Q: What does EAM (force field) give for D022 TiAl3 (I4/mmm) (at 6 GPa) (remark: doubtful: it relaxed to a cell whose proportions differ from the given one's by over 8%)?
A: The cell volume per atom is 15.9 A^3/atom.